crystal & space group & method & result \\
\hline
RbYBeTe3 & Cmcm & r²SCAN+rVV10 & average atomic basin volume of rubidium from Bader analysis 29.1 Å³; average atomic basin volume of yttrium from Bader analysis 15.9 Å³; average atomic basin volume of beryllium from Bader analysis 3.6 Å³; average atomic basin volume of tellurium from Bader analysis 49.5 Å³ \\
NaSrIrCl$_{6}$ & P$\bar{3}$1c & r²SCAN+rVV10 & average atomic basin volume of sodium from Bader analysis 9.7 Å³; average atomic basin volume of strontium from Bader analysis 19.0 Å³; average atomic basin volume of iridium from Bader analysis 15.0 Å³; average atomic basin volume of chlorine from Bader analysis 30.5 Å³ \\